Calculated properties

PBEsol run on Pb3SnTe4 [P4/mmm] finished: C33 = 128.6 GPa, C44 = 15.38 GPa, Hill-averaged Poisson ratio = 0.243, aggregate compressional wave velocity VP = 3.242 km/s, transverse elastic wave velocity in the polycrystal = 1.888 km/s, Debye temperature ΘD from the average sound velocity = 194.6 K
LDA run on Bi3SbTe4I4 [P3m1] finished: C33 = 33.20 GPa, C44 = 15.15 GPa, maximum zone-centre phonon frequency ω_max of the modelled cell = 163.6 cm^-1, excess enthalpy over a mechanical mixture of P3m1 BiTeI and P3m1 SbTeI = -0.061 meV/atom, Hill-averaged Poisson ratio = 0.260
HSE06 run on Mg2CoZn3 [R-3m] finished: C33 = 187.4 GPa, C44 = 58.10 GPa, Hill-averaged Poisson ratio = 0.245, aggregate compressional wave velocity VP = 5.368 km/s, transverse elastic wave velocity in the polycrystal = 3.119 km/s, Debye temperature ΘD from the average sound velocity = 416.0 K
HSE06 run on Ba2NbO4 [I4/mmm] finished: C33 = 190.4 GPa, C44 = 39.95 GPa, Hill-averaged Poisson ratio = 0.301, aggregate compressional wave velocity VP = 5.276 km/s, transverse elastic wave velocity in the polycrystal = 2.814 km/s, Debye temperature ΘD from the average sound velocity = 371.6 K
PBEsol run on LiRh2NiC [P4/mmm] finished: C33 = 353.6 GPa, C44 = 57.47 GPa, Hill-averaged Poisson ratio = 0.300, aggregate compressional wave velocity VP = 6.369 km/s, transverse elastic wave velocity in the polycrystal = 3.407 km/s, Debye temperature ΘD from the average sound velocity = 499.0 K
PBEsol run on Hf2Co [I4/mcm] finished: C33 = 216.3 GPa, C44 = 34.81 GPa, Hill-averaged Poisson ratio = 0.392
rev-vdW-DF2 run on HfSnSe2Te2 [P-3m1] finished: C33 = 34.05 GPa, C44 = 10.26 GPa, Hill-averaged Poisson ratio = 0.261
LDA run on Al4NP2Bi [P-4m2] finished: C33 = 101.7 GPa, C44 = 42.98 GPa, Hill-averaged Poisson ratio = 0.328, aggregate compressional wave velocity VP = 5.554 km/s, transverse elastic wave velocity in the polycrystal = 2.808 km/s, Debye temperature ΘD from the average sound velocity = 351.5 K
r²SCAN run on In3BN2P2 [P-4m2] finished: C33 = 194.2 GPa, C44 = 75.95 GPa, Hill-averaged Poisson ratio = 0.301, theoretical Vickers hardness (Hv, empirical model) = 8.135 GPa, aggregate compressional wave velocity VP = 5.866 km/s, transverse elastic wave velocity in the polycrystal = 3.128 km/s
PBEsol run on Co2AlGa2 [P-3m1] finished: C33 = 344.0 GPa, C44 = 63.81 GPa, polarization-averaged intraband plasma energy = 4.783 eV, bare in-plane plasma frequency ωp,ab = 4.888 eV, unscreened plasma frequency along c = 4.565 eV, ρ0λ averaged over transport directions = 8.322 10⁻¹⁶ Ω m²
PBEsol run on Mg2Pt4Ag2B [I4/mmm] finished: C33 = 230.6 GPa, C44 = 27.94 GPa, Hill-averaged Poisson ratio = 0.368, aggregate compressional wave velocity VP = 4.215 km/s, transverse elastic wave velocity in the polycrystal = 1.929 km/s, Debye temperature ΘD from the average sound velocity = 262.4 K
LDA run on KIrS2 [P-3m1] finished: C33 = 129.0 GPa, C44 = 38.92 GPa, Hill-averaged Poisson ratio = 0.279, aggregate compressional wave velocity VP = 4.886 km/s, transverse elastic wave velocity in the polycrystal = 2.706 km/s, Debye temperature ΘD from the average sound velocity = 334.4 K